Calculated properties

formula  functional  remark  dissociation energy at 0 K [eV]
the gas-phase dissociation TaOI⁻ → TaI⁻ + O  ωB97M-V//ωB97X-D3(BJ)  not checked against measurements  8.31
Cu⁺ + PH$_{3}$ dissociation channel of gaseous Cu(PH$_{3}$)⁺  ωB97M-V//ωB97X-D3(BJ)  not checked against measurements  2.39